{"compound": "La3AuZn2", "space_group": "P4/mmm", "method": "PET-OMAD-S (machine-learned potential)", "remark": "doubtful: it relaxed to a cell whose proportions differ from the given one's by over 8%", "formation energy per atom [eV/atom]": -0.53}
{"compound": "Zn2SnO4", "space_group": "I-42m", "method": "r²SCAN+D3(BJ)-ATM", "remark": "doubtful: it includes the strain energy of another functional's geometry", "formation energy per atom [eV/atom]": -1.52}
{"compound": "BaSr2ZnTe4", "space_group": "P2/m", "method": "PBEsol+D3(BJ)", "remark": "doubtful: it includes the strain energy of another functional's geometry", "formation energy per atom [eV/atom]": -1.16}
{"compound": "Ru2Ni", "space_group": "I4/mmm", "method": "r²SCAN+rVV10", "formation energy per atom [eV/atom]": 0.16}
{"compound": "La3SnC", "space_group": "I4mm", "method": "PBEsol", "formation energy per atom [eV/atom]": -0.30}
{"compound": "MgZr2Au3", "space_group": "P4/mmm", "method": "HSE06", "formation energy per atom [eV/atom]": -0.53}
{"compound": "FrInO2", "space_group": "I-42d", "method": "r2SCAN", "formation energy per atom [eV/atom]": -1.63}
{"compound": "ordered Cd0.75Hg0.25Se", "space_group": "R3m", "method": "PBEsol", "formation energy per atom [eV/atom]": -0.48}
{"compound": "Ca2Zn2GeSn", "space_group": "P-6m2", "method": "SCAN+rVV10", "formation energy per atom [eV/atom]": -0.57}
{"compound": "Y2LuAlO6", "space_group": "R-3", "method": "optB86b-vdW", "remark": "doubtful: it includes the strain energy of another functional's geometry", "formation energy per atom [eV/atom]": -3.60}
{"compound": "Ba3Mg2Cu2As4", "space_group": "P-3m1", "method": "r2SCAN", "formation energy per atom [eV/atom]": -1.02}
{"compound": "Zr2SnS6", "space_group": "C2/m", "method": "r²SCAN+rVV10", "formation energy per atom [eV/atom]": -1.41}
{"compound": "ScRhPdCu", "space_group": "Pmmm", "method": "HSE06", "remark": "doubtful: it includes the strain energy of another functional's geometry", "formation energy per atom [eV/atom]": -0.80}
{"compound": "CsNa5H4F2", "space_group": "Cmmm", "method": "r2SCAN", "formation energy per atom [eV/atom]": -1.03}
{"compound": "Co4Al5Si3", "space_group": "P-43m", "method": "vdW-DF", "formation energy per atom [eV/atom]": -0.34}
{"compound": "ZnHg2S3", "space_group": "Cc", "method": "PBEsol", "formation energy per atom [eV/atom]": -0.40}